{"compound": "hydroxylated (101) face of α-cristobalite SiO2 with 4.9 OH nm⁻² present as single silanols", "system": "band of the Hf-O stretch of OH bonded to Hf (the 3rd highest in wavenumber of 3 such; 2 modes per cell) at the reacting site before the step Hf-O-H* + HfCl4 → Hf-O-HfCl3* + HCl (earlier: HfCl4 binds at O-H and loses Cl as HCl, then H2O replaces the grafted group's Cl with OH, releasing HCl (three times)), slab model with a cell area of 1.6 nm²", "method": "rev-vdW-DF2", "mean length of the bonds involved in the stretch [Å]": 2.024}